Simulation summary

Formula, Space group, System, Functional, Remark, Result
WSiC₂, "P3m1, #156", "neutral W-site vacancy (V(W)) (site 1 of 2), under -0.5% of biaxial strain in the (0001) plane (on the ordered crystal's own axes), 32-atom cell", DFT-PBE, -, DOS within ~0.4 eV of E_F 0.350 states/eV per atom
ordered Hf₀.₂₅Zr₀.₇₅N, "Cmmm, #65", -, vdW-DF-cx, -, DOS within ~0.4 eV of E_F 0.319 states/eV per atom
TaMo, "Pm3̄m, #221", -, revPBE, -, DOS within ~0.4 eV of E_F 0.733 states/eV per atom
V₃MoCo₄Si₄, "P4̄3m, #215", "Ga-on-Si substitution (Ga(Si)) (site 2 of 2), 12.5% Ga", RPBE, doubtful, DOS within ~0.4 eV of E_F 0.242 states/eV per atom
Hf₅CP₂N₂, "Cm, #8", -, LAK, -, DOS within ~0.4 eV of E_F 0.300 states/eV per atom
In₄NP₂Sb, "P4̄m2, #115", -, DFT-r2SCAN, doubtful, DOS within ~0.4 eV of E_F 0.091 states/eV per atom
Ta₃MoSe₈, "Cm, #8", "P-on-Se substitution (P(Se)) (site 7 of 8), 6.25% P", DFT-r2SCAN, "doubtful: the cells may differ in a second way, such as a distortion that only some of them made, so their differences needn't come from the stated change", DOS within ~0.4 eV of E_F 0.492 states/eV per atom
MoVS2Se2, P3m1, -, WC, -, DOS within ~0.4 eV of E_F 0.313 states/eV per atom; spin polarization around the Fermi energy -19.71 %; maximum local spin moment 0.655 μ_B
AgAu₃, "Pm3̄m, #221", -, DFT-PBE, -, DOS within ~0.4 eV of E_F 0.278 states/eV per atom; arithmetic mean of the Voigt and Reuss shear moduli 19.04 GPa; isotropic Young's modulus in the Voigt–Reuss–Hill (VRH) scheme 54.09 GPa; ΔH_mix from the Fm3̄m end members Ag and Au -44.19 meV per atom
Ag3Cu3Sn2, Pmm2, "Cd substituting for Ag (site 2 of 2), under -0.75% of biaxial strain in the (100) plane (on the ordered crystal's own axes), 1 in 12", DFT-PBE, -, DOS within ~0.4 eV of E_F 0.255 states/eV per atom
ScTaB₄, "Pmmm, #47", "P-on-B substitution (P(B)) (site 1 of 2), 25% P", DFT-r2SCAN, -, DOS within ~0.4 eV of E_F 0.366 states/eV per atom
ordered Sn₀.₂₅Si₀.₂₅Ge₀.₅SSe, "Pm, #6", "neutral Sn-on-S antisite (Sn(S)) (next to 2 Ge and 1 Si), 24-atom cell", r2SCAN+rVV10, -, DOS within ~0.4 eV of E_F 0.209 states/eV per atom
C16 Zr₂Ni, -, "Ta-on-Zr substitution (Ta(Zr)), 1 in 16", DFT-PBE, -, DOS within ~0.4 eV of E_F 1.155 states/eV per atom
Ru₅Cu₂Al₇, "P4/mmm, #123", "Ge-on-Al substitution (Ge(Al)) (site 2 of 4), 7.14% Ge", DFT-PBEsol, -, DOS within ~0.4 eV of E_F 0.464 states/eV per atom
TaMoSe₄, -, sheet, rVV10, doubtful, DOS within ~0.4 eV of E_F 0.528 states/eV per atom
TiNbAl6, C2/m, "neutral Al vacancy (next to 8 Al, 2 Nb and 2 Ti), 24-atom cell", SCAN, -, DOS within ~0.4 eV of E_F 0.473 states/eV per atom
NiCuAl, "P3m1, #156", "Cd-on-Cu substitution (Cd(Cu)), 25% Cd", DFT-PBE, -, DOS within ~0.4 eV of E_F 0.595 states/eV per atom
Ba₅Ge₃, "P4/ncc, #130", "neutral Ge interstitial (Geᵢ), 32-atom cell", DFT-PBE, -, DOS within ~0.4 eV of E_F 0.637 states/eV per atom
ordered Ta₀.₂₅Nb₀.₇₅N, "Cm, #8", "O-on-N substitution (O(N)) (next to 6 Nb), 1 in 12", DFT-PBEsol, -, DOS within ~0.4 eV of E_F 0.130 states/eV per atom
AuCu₃Sn₄, "P2/m, #10", "In-on-Sn substitution (In(Sn)) (next to 2 Au and 4 Cu), 1 in 16", DFT-r2SCAN, -, DOS within ~0.4 eV of E_F 0.337 states/eV per atom
A15 trimolybdenum silicide, "Pm3̄n, #223", -, DFT-PBE, -, DOS within ~0.4 eV of E_F 0.482 states/eV per atom
Si₂CGe, "Pmm2, #25", "Li-on-Si substitution (Li(Si)) (next to 2 Ge and 2 Si), 1 in 16", DFT-PBEsol, -, DOS within ~0.4 eV of E_F 0.279 states/eV per atom
CoNiAs₂, "Pmma, #51", -, DFT-PBEsol, -, DOS within ~0.4 eV of E_F 0.633 states/eV per atom
ZrSnTe, "P4/nmm, #129", "neutral Sn-site vacancy (V(Sn)), 24-atom cell", DFT (LDA), doubtful, DOS within ~0.4 eV of E_F 0.375 states/eV per atom